First-principles data

| Formula | Symmetry | System | Method | Remark | Result |
|---|---|---|---|---|---|
| diffused Ge junction (initial layer: 30 nm, Ga 3.1×10²⁰/cm³, substrate doping: As 1×10¹⁶/cm³, anneal: 0.3 s at 750 °C) | - | - | VASP (LDA) | - | electrically active surface concentration 29.4 10¹⁹ cm⁻³ |
| Be-doped GaAs (10^18.45 cm⁻³) grown at 830 °C with an anion share of 0.33 | - | - | Our DFT code (r²SCAN) | in holes, at the solubility limit | base-10 logarithm of the doping limit per cm³ 20.36 |
| cubic CaScAg2 | Fm-3m, #225 | - | PBE | - | crystallographic density Dx 5.53 g/cm³; decomposition energy (negative if stable) 77 meV/atom; cohesive energy 3.01 eV atom⁻¹; total DOS at the Fermi energy 0.89 per eV per atom |
| monoclinic NaVMoO6 | P2_1/m, #11 | - | r²SCAN+rVV10 | - | magnetization M 0.00 Bohr magnetons per atom |
| Sn-doped Al30Ga18N48 under −1% strain | - | - | VASP (PBEsol, Makov-Payne) | - | ε(+/−) depth 0.0150 eV; defect correlation energy U 0.0628 eV |
| LuNiSi3 | Cmmm | - | r2SCAN | - | crystallographic density Dx 6.76 g/cm³; cohesive energy 5.27 eV atom⁻¹; total DOS at the Fermi energy 0.225 per eV per atom |
| tetragonal SrWS4 | I-42m, #121 | - | r²SCAN+rVV10 | - | calculated band gap Eg 1.02 eV |
| elpasolite Cs2NaTbCl6 | - | - | r2SCAN | - | crystallographic density Dx 3.53 g/cm³; decomposition energy (negative if stable) -26 meV/atom |
| trigonal PbCuI3 | P-3m1, #164 | - | r²SCAN+rVV10 | - | ΔHf -0.48 eV atom⁻¹ |
| Ga-doped Ge (10^19.92 cm⁻³) grown at 700 °C | - | - | Our DFT code (r²SCAN) | - | common logarithm of the number of holes per cubic centimeter 19.92; log₁₀ of the solute saturation concentration in cm⁻³ 20.82; dopant supersaturation -0.600 eV |
| tetragonal Zr2AsP3 | P4/nmm, #129 | - | r2SCAN | - | average volume per atom 17.4 A^3/atom |
| orthorhombic ScRuH | Pmma, #51 | (100) facet | r2SCAN | - | surface formation energy 2.16 J m⁻² |